Calculated properties

crystal & symmetry & case & method & enthalpy of solution of Cr substituting for Ti [eV] & heat of solution of chromium on the titanium sublattice at the solubility limit [eV] & change in supercell volume on replacing one titanium atom with chromium [Å^3] \\
\hline
Ti8C2N3 & C2/m & dilute solid solution of chromium & PBEsol & 1.26 & 1.26 & -4.1 \\